Simulation summary

formula & space group & case & theory & work function [eV] \\
\hline
Y3Cu4Zn2 & C2/m & (010) surface, 8.5 Å film & HSEsol & 3.49 \\
Ti2Rh4Ni2B(101) slab & I4/mmm & 17.7 Å thick film & DFT (PBEsol) & 5.31 \\
RuCoSi2(100) slab & P2_1 & 9.1 Å thick film & DFT-LDA & 4.69 \\
tantalum ditelluride (TaTe2) & - & two-dimensional crystal & mBEEF & 5.22 \\
SnSbTe3 & P2_1/m & two-dimensional crystal, layer count 2 & rVV10 & 5.09 \\
Sr2AgZn & P4/mmm & (110) surface, 8.2 Å film & DFT (r2SCAN) & 2.73 \\
Ti4FeNi(110) slab & P4/mmm & 8.4 Å thick film & DFT (r2SCAN) & 4.09 \\
Ta4IrCo(101) slab & P4/mcc & 9.8 Å thick film & HISS & 4.55 \\